First-principles data

orthorhombic Ba₃SrBi₂O (space group No. 71)
functional: HSE12+SOC
remark: doubtful: the cell and its end members may not have kept one structure
mixing enthalpy with respect to I4/mmm Ba₄Bi₂O and I4/mmm Sr₄Bi₂O: -16.32 meV/atom